SrN2I2 [C2/m] / r2SCAN shifted to the HSE06 gap + spin-orbit coupling / RI (long-wavelength limit): 1.72 / optical dielectric constant: 2.94 / n at 589 nm: 1.75 / optical birefringence (λ → ∞): 0.074 / birefringence Δn at 589 nm: 0.079 / V_d: 27
trigonal CoC6N6H3 [P-31m] / r²SCAN / effective hole mass parallel to the ab plane: 10 m_0 / hole effective mass along the c axis: 2.9 m_0
Ba3SrSn12 [Pmm2] / r²SCAN / shortest Sn–Sn bond length: 3.00 Å / nearest-neighbour bond length d(Sr–Sn): 3.60 Å / nearest-neighbour bond length d(Ba–Sn): 3.62 Å
PdGa2Br8 [C2/m] / r2SCAN + spin-orbit coupling / spin-orbit-induced spin splitting in the valence band: 0.00 meV / α (VB spin splitting): 0.00 eV Å / conduction-band spin splitting: 0.00 meV / k-linear conduction-band spin-splitting coefficient: 0.00 eV Å
trigonal GeSb4Te6S [P-3m1] / r2SCAN+rVV10 / bulk modulus: 34 GPa
RbZnVCl6 [C2] / r2SCAN+U+rVV10 / nearest-neighbour bond length d(V–Cl): 2.37 Å / nearest-neighbour bond length d(Zn–Cl): 2.43 Å / nearest-neighbour bond length d(Rb–Cl): 3.23 Å
tetragonal Sr2CaRh4Sb3 [P-4m2] / r²SCAN / E_form: -0.78 eV atom⁻¹
CrGaAl [P42/mmc] / r²SCAN / EFG tensor eigenvalue V_zz for Cr: -3.27 ×10²¹ V/m² / electric field gradient asymmetry η at the chromium nucleus: 0.00 / magnitude of C_Q(Cr): 11.9 MHz / max. NQR freq. (Cr): 5.94 MHz / EFG tensor eigenvalue V_zz for Ga: 14.2 ×10²¹ V/m² / electric field gradient asymmetry η at the gallium nucleus: 0.44
monoclinic CsAgYBr5 [C2/c] / r2SCAN+rVV10 / EFG tensor eigenvalue V_zz for Y: 2.67 ×10²¹ V/m² / electric field gradient asymmetry η at the yttrium nucleus: 0.75
trigonal Cs2HfF6 [P-3m1] / HSE06 / theoretical direct gap E_g^dir: 9.58 eV / theoretical E_g (with SOC): 9.53 eV / theoretical min. direct gap (incl. SOC): 9.53 eV
CsIrV2O8 [P-3] / r²SCAN / mean combined spin moment of each Ir atom and the polarization it induces: 1.98 Bohr magnetons
tetragonal HoPd2Ge2 [I4/mmm] / r²SCAN / unscreened plasma energy of the conduction electrons: 5.53 eV / minimum unscreened plasma energy over polarizations: 4.64 eV / lowest plasmon energy ħω_pl: 14.98 eV / plasmonic FOM (−Re ε/Im ε) at 633 nm: 0.41 / solar absorptivity of the opaque material: 41 % / light transmittance τ_v of a 10 nm layer: 45 %